Within RPBE//r2SCAN+rVV10, the reaction Al* + 3 F* + CH3COOH(g) → Al vacancy + AlF2(CH3COO)(g) + HF(g) at a top Al atom (originally bonded to 3 O and 3 F) on fluorinated α-Al2O3(0001), θ(F) = 15.3 nm⁻² (in-plane supercell area: 1.37 nm2) (remark: r2SCAN+rVV10 missed its lab check on which materials etch) is found to have an overall reaction energy per atom removed of 2.14 eV.